Q: What does r2SCAN+rVV10 give for Na3Sr2YbSb2As [No. 38]?
A: The electron density-of-states effective mass is 0.46 m0, the effective density of states in the conduction band at 300 K is 7.7e+18 cm⁻³, the energy separation to the next conduction band is 0.19 eV, the density-of-states mass m_d* for holes is 30 m0, the 300 K effective density of valence-band states N_V is 4.1e+21 cm⁻³ and the splitting of the top two valence bands is 0.00 eV.

Q: What does r2SCAN+rVV10 give for La2SbN [No. 62]?
A: The electron density-of-states effective mass is 1.2 m0, the effective density of states in the conduction band at 300 K is 3.3e+19 cm⁻³, the energy separation to the next conduction band is 0.00 eV, the hole mass is 0.26 m0, the density-of-states mass m_d* for holes is 0.61 m0 and the 300 K effective density of valence-band states N_V is 1.2e+19 cm⁻³.

Task: estimate the r2SCAN+rVV10 result for CaEu2I6 [No. 162].
Answer: electron density-of-states effective mass 1.0 m0, effective density of states in the conduction band at 300 K 2.6e+19 cm⁻³, energy difference from the first conduction band to the next with the same spin 0.22 eV, absolute energy difference between the majority- and minority-spin conduction band edges 0.40 eV, density-of-states mass m_d* for holes 27 m0 and 300 K effective density of valence-band states N_V 3.6e+21 cm⁻³

Task: estimate the r2SCAN+U+rVV10 result for KTl2WCl8 [P2/m].
Answer: electron density-of-states effective mass 3.8 m0, effective density of states in the conduction band at 300 K 1.9e+20 cm⁻³, energy difference from the first conduction band to the next with the same spin 0.15 eV, hole mass 1.1 m0, density-of-states mass m_d* for holes 1.6 m0 and 300 K effective density of valence-band states N_V 5.3e+19 cm⁻³

Q: What does r2SCAN+rVV10 give for C18H16S2 [No. 2]?
A: The electron density-of-states effective mass is 5.6 m0, the effective density of states in the conduction band at 300 K is 3.3e+20 cm⁻³, the energy separation to the next conduction band is 0.12 eV, the hole mass is 11 m0, the density-of-states mass m_d* for holes is 8.1 m0 and the 300 K effective density of valence-band states N_V is 5.8e+20 cm⁻³.

Q: What does r2SCAN give for AuAlO2 [No. 166]?
A: The electron density-of-states effective mass is 0.73 m0, the effective density of states in the conduction band at 300 K is 1.6e+19 cm⁻³, the energy separation to the next conduction band is 4.23 eV, the hole mass is 0.55 m0, the density-of-states mass m_d* for holes is 2.8 m0 and the 300 K effective density of valence-band states N_V is 1.2e+20 cm⁻³.

Task: estimate the r2SCAN+U result for SrVO3 [P21/m].
Answer: electron density-of-states effective mass 1.8 m0, effective density of states in the conduction band at 300 K 5.9e+19 cm⁻³, energy difference from the first conduction band to the next with the same spin 0.19 eV, absolute energy difference between the majority- and minority-spin conduction band edges 0.66 eV, hole mass 1.5 m0 and density-of-states mass m_d* for holes 2.5 m0

Q: What does r2SCAN give for ordered In0.25Ga0.75N [No. 215]?
A: The electron density-of-states effective mass is 0.13 m0, the effective density of states in the conduction band at 300 K is 1.2e+18 cm⁻³, the energy separation to the next conduction band is 2.28 eV, the hole mass is 1.1 m0, the density-of-states mass m_d* for holes is 3.9 m0 and the 300 K effective density of valence-band states N_V is 1.9e+20 cm⁻³.

Q: What does r2SCAN+rVV10 give for FrZnBr3 [No. 12]?
A: The electron density-of-states effective mass is 0.34 m0, the effective density of states in the conduction band at 300 K is 4.9e+18 cm⁻³, the energy separation to the next conduction band is 1.02 eV, the hole mass is 1.7 m0, the density-of-states mass m_d* for holes is 2.2 m0 and the 300 K effective density of valence-band states N_V is 8.1e+19 cm⁻³.

Q: What does r2SCAN+rVV10 give for ordered Rb0.5Na2.5P [No. 71]?
A: The electron density-of-states effective mass is 0.13 m0, the effective density of states in the conduction band at 300 K is 1.2e+18 cm⁻³, the energy separation to the next conduction band is 1.18 eV, the hole mass is 1.1 m0, the density-of-states mass m_d* for holes is 3.3 m0 and the 300 K effective density of valence-band states N_V is 1.5e+20 cm⁻³.

Task: estimate the r2SCAN+rVV10 result for BaSrCdSbP [No. 36].
Answer: electron density-of-states effective mass 0.22 m0, effective density of states in the conduction band at 300 K 2.6e+18 cm⁻³, energy separation to the next conduction band 0.44 eV, hole mass 0.44 m0, density-of-states mass m_d* for holes 0.62 m0 and 300 K effective density of valence-band states N_V 1.2e+19 cm⁻³

Q: What does r2SCAN+rVV10 give for Ba3Sc2O5Br2 [No. 139]?
A: The electron density-of-states effective mass is 0.94 m0, the effective density of states in the conduction band at 300 K is 2.3e+19 cm⁻³, the energy separation to the next conduction band is 0.00 eV, the hole mass is 2.5 m0, the density-of-states mass m_d* for holes is 4.1 m0 and the 300 K effective density of valence-band states N_V is 2.1e+20 cm⁻³.

Task: estimate the r2SCAN result for Sr2BeHfS5 [Cmc21].
Answer: electron density-of-states effective mass 0.77 m0, effective density of states in the conduction band at 300 K 1.7e+19 cm⁻³, energy separation to the next conduction band 0.26 eV, hole mass 1.5 m0, density-of-states mass m_d* for holes 1.9 m0 and 300 K effective density of valence-band states N_V 6.5e+19 cm⁻³

Q: What does r2SCAN+rVV10 give for C12H8FN3 [No. 2]?
A: The electron density-of-states effective mass is 3.6 m0, the effective density of states in the conduction band at 300 K is 1.7e+20 cm⁻³, the energy separation to the next conduction band is 0.15 eV, the hole mass is 13 m0, the density-of-states mass m_d* for holes is 10 m0 and the 300 K effective density of valence-band states N_V is 8.4e+20 cm⁻³.

Q: What does r2SCAN give for CaNb2O6 [No. 162]?
A: The electron density-of-states effective mass is 10 m0, the effective density of states in the conduction band at 300 K is 8.1e+20 cm⁻³, the energy separation to the next conduction band is 0.06 eV, the hole mass is 3.5 m0, the density-of-states mass m_d* for holes is 9.4 m0 and the 300 K effective density of valence-band states N_V is 7.2e+20 cm⁻³.

Task: estimate the r2SCAN result for SrHfO3 [No. 74].
Answer: electron density-of-states effective mass 0.75 m0, effective density of states in the conduction band at 300 K 1.6e+19 cm⁻³, energy separation to the next conduction band 0.18 eV, hole mass 2.4 m0, density-of-states mass m_d* for holes 5.1 m0 and 300 K effective density of valence-band states N_V 2.9e+20 cm⁻³